Computed values

| formula | space group | functional | result |
|---|---|---|---|
| MgScPt | I4mm | optPBE-vdW | density of states within about 0.2 eV of the Fermi level 0.370 states/eV per atom; mean Fermi velocity 4.859 10⁵ m/s; shear modulus (Hill average) 34.46 GPa; Young's modulus (Hill average) 90.68 GPa; elastic constant C11 124.8 GPa; elastic constant C12 85.03 GPa |
| FeOsRhGe | F-43m | HISS | density of states within about 0.2 eV of the Fermi level 0.225 states/eV per atom; spin polarisation near the Fermi level 41.44 %; largest spin moment on one atom 3.629 μB |